Simulation summary

## H$_8$AsPF$_2$ [Cm]
SevenNet-l3i5+D3(BJ) (machine-learned potential) results
E$_{mix}$ (ref. H$_4$PF and H$_4$AsF, both P63mc): -0.365 meV/atom